Simulation summary

At the HSE06 + SOC level, the Si/SiGe (Ge content 50%) heterojunction, pseudomorphic on Si₀.₅Ge₀.₅(110) shows an electron barrier from the first layer into the second of 0.300 eV, a hole barrier from the first layer into the second of -0.284 eV, a computed first layer's gap of 0.975 eV and a computed second layer's gap of 0.991 eV. Measurements on the interface of Si with Si0.5Ge0.5 find a conduction band offset of 130 meV (Si0.5Ge0.5's edge is the higher, film, strained, on Si0.75Ge0.25 buffer, error 60 meV, in situ x-ray photoemission) and a valence band offset of 240 meV (Si0.5Ge0.5's edge is the higher, film, strained, on Si0.75Ge0.25 buffer, error 60 meV, in situ x-ray photoemission).
At the a dielectric-dependent hybrid + SOC level, the PbHfO₃/Sr₀.₅Pb₀.₅Hf₀.₅Sn₀.₅O₃ heterojunction, pseudomorphic on PbHfO₃(001) (remark: this method failed a lab check: barrier for electrons) shows an electron barrier from the first layer into the second of 0.930 eV.
At the HSE06 + SOC level, the InGaAs (In content 18.75%)/Al₀.₃₇₅Ga₀.₆₂₅As₀.₉₃₇₅Sb₀.₀₆₂₅ heterojunction, pseudomorphic on GaAs(001) shows an electron barrier from the first layer into the second of 0.448 eV, a hole barrier from the first layer into the second of 0.170 eV, a computed first layer's gap of 1.035 eV and a computed second layer's gap of 1.652 eV.
At the HSE06 + SOC level, the GaP/InAlP (In content 12.5%) heterojunction, pseudomorphic on GaP(001) shows an electron barrier from the first layer into the second of -0.538 eV, a hole barrier from the first layer into the second of 0.414 eV, a computed first layer's gap of 2.218 eV and a computed second layer's gap of 2.093 eV.
At the HSE06 + SOC level, Ge/AlAs0.4375P0.4375Sb0.125 on Ge(110) (remark: this method failed a lab check: barrier for electrons) shows an electron barrier from the first layer into the second of -0.127 eV.
At the HSE06 + SOC level, In0.1875Ga0.8125As0.6875Sb0.3125/AlAs0.6875Sb0.3125 on AlAs0.6875Sb0.3125(001) shows an electron barrier from the first layer into the second of 0.456 eV, a hole barrier from the first layer into the second of 0.491 eV, a computed first layer's gap of 0.651 eV and a computed second layer's gap of 1.599 eV.
According to HSE06 + SOC, the In₀.₁₈₇₅Al₀.₈₁₂₅As₀.₆₂₅Sb₀.₃₇₅/AlAsSb (Sb content 68.75%) heterojunction, pseudomorphic on AlAs₀.₃₇₅Sb₀.₆₂₅(001) has an electron barrier from the first layer into the second of 0.053 eV, a hole barrier from the first layer into the second of -0.124 eV, a computed first layer's gap of 1.546 eV and a computed second layer's gap of 1.475 eV.
According to HSE06 + SOC, the Hg₀.₁₂₅Zn₀.₈₇₅Se₀.₆₂₅Te₀.₃₇₅/In₀.₀₆₂₅Al₀.₁₈₇₅Ga₀.₇₅As₀.₃₇₅P₀.₀₆₂₅Sb₀.₅₆₂₅ heterojunction, pseudomorphic on InP(110) (remark: this method failed a lab check: barrier for electrons) has an electron barrier from the first layer into the second of 0.219 eV.
According to HSE06 + SOC, the InGaAs (In content 6.25%)/In₀.₀₆₂₅Ga₀.₉₃₇₅As₀.₆₈₇₅Sb₀.₃₁₂₅ heterojunction, pseudomorphic on GaAs(001) has an electron barrier from the first layer into the second of 0.101 eV, a hole barrier from the first layer into the second of -0.474 eV, a computed first layer's gap of 1.191 eV and a computed second layer's gap of 0.819 eV.
According to HSE06 + SOC, In0.0625Al0.9375As/Al0.375Ga0.625As on GaAs(001) has an electron barrier from the first layer into the second of 0.183 eV, a hole barrier from the first layer into the second of -0.293 eV, a computed first layer's gap of 1.923 eV and a computed second layer's gap of 1.812 eV.
At the HSE06 + SOC level, the InAs₀.₆₂₅P₀.₂₅Sb₀.₁₂₅/HgZnTe (Hg content 31.25%) heterojunction, pseudomorphic on GaSb(110) (remark: this method failed a lab check: barrier for electrons) shows an electron barrier from the first layer into the second of 0.950 eV.
At the HSE06 + SOC level, the Cd₀.₀₆₂₅Mg₀.₉₃₇₅Se₀.₇₅Te₀.₂₅/HgMgSe (Hg content 31.25%) heterojunction, pseudomorphic on Hg₀.₃₁₂₅Mg₀.₆₈₇₅Se(001) shows an electron barrier from the first layer into the second of -0.950 eV, a hole barrier from the first layer into the second of 0.084 eV, a computed first layer's gap of 2.786 eV and a computed second layer's gap of 1.920 eV.
At the HSE06 + SOC level, ZnTe/InAs0.4375P0.5625 on GaSb(110) (remark: this method failed a lab check: barrier for electrons) shows an electron barrier from the first layer into the second of -1.440 eV.
At the HSE06 + SOC level, the AlAsSb (Sb content 6.25%)/GaAsSb (Sb content 6.25%) heterojunction, pseudomorphic on AlAs₀.₉₃₇₅Sb₀.₀₆₂₅(001) shows an electron barrier from the first layer into the second of -0.238 eV, a hole barrier from the first layer into the second of -0.547 eV, a computed first layer's gap of 1.856 eV and a computed second layer's gap of 1.070 eV.
According to HSE06 + SOC, the MgSTe (Te content 56.25%)/AlAsSb (Sb content 93.75%) heterojunction, pseudomorphic on InAs(110) (remark: this method failed a lab check: barrier for electrons) has an electron barrier from the first layer into the second of 0.117 eV.
According to HSE06 + SOC, Ge/Zn0.9375Cd0.0625Se on Al0.1875Ga0.8125As(110) (remark: this method failed a lab check: barrier for electrons) has an electron barrier from the first layer into the second of 0.019 eV.
According to HSE06 + SOC, the GaAsP (P content 50%)/InGaAs (In content 18.75%) heterojunction, pseudomorphic on GaAs(001) has an electron barrier from the first layer into the second of -0.476 eV, a hole barrier from the first layer into the second of -0.224 eV, a computed first layer's gap of 1.734 eV and a computed second layer's gap of 1.035 eV.
According to HSE06 + SOC, the AlAs/InP heterojunction, pseudomorphic on GaP₀.₃₇₅Sb₀.₆₂₅(110) has an electron barrier from the first layer into the second of -0.450 eV, a hole barrier from the first layer into the second of 0.019 eV, a computed first layer's gap of 1.835 eV and a computed second layer's gap of 1.404 eV.
At the HSE06 + SOC level, the GaP/In₀.₁₂₅Al₀.₃₇₅Ga₀.₅P heterojunction, pseudomorphic on Al₀.₀₆₂₅Ga₀.₉₃₇₅P(001) shows an electron barrier from the first layer into the second of -0.246 eV, a hole barrier from the first layer into the second of 0.120 eV, a computed first layer's gap of 2.213 eV and a computed second layer's gap of 2.087 eV.
At the HSE06 + SOC level, the AlAsP (P content 93.75%)/GaAsP (P content 87.5%) heterojunction, pseudomorphic on AlP(001) shows an electron barrier from the first layer into the second of 0.600 eV, a hole barrier from the first layer into the second of -0.638 eV, a computed first layer's gap of 2.185 eV and a computed second layer's gap of 2.147 eV.
According to HSE06 + SOC, the In₀.₆₈₇₅Al₀.₁₂₅Ga₀.₁₈₇₅As/InGaAs (In content 56.25%) heterojunction, pseudomorphic on InP(001) has an electron barrier from the first layer into the second of -0.075 eV, a hole barrier from the first layer into the second of -0.032 eV, a computed first layer's gap of 0.708 eV and a computed second layer's gap of 0.601 eV.
According to HSE06 + SOC, the AlSb/InAlSb (In content 43.75%) heterojunction, pseudomorphic on InAs₀.₈₁₂₅Sb₀.₁₈₇₅(110) has an electron barrier from the first layer into the second of -0.160 eV, a hole barrier from the first layer into the second of -0.356 eV, a computed first layer's gap of 1.542 eV and a computed second layer's gap of 1.026 eV.
At the HSE06 + SOC level, the AlGaP (Al content 81.25%)/GaAs heterojunction, pseudomorphic on GaAs(110) shows an electron barrier from the first layer into the second of 0.088 eV, a hole barrier from the first layer into the second of -0.799 eV, a computed first layer's gap of 2.016 eV and a computed second layer's gap of 1.304 eV.
According to HSE06 + SOC, the AlAsP (P content 75%)/Ge heterojunction, pseudomorphic on Ge(110) (remark: this method failed a lab check: barrier for electrons) has an electron barrier from the first layer into the second of 0.208 eV.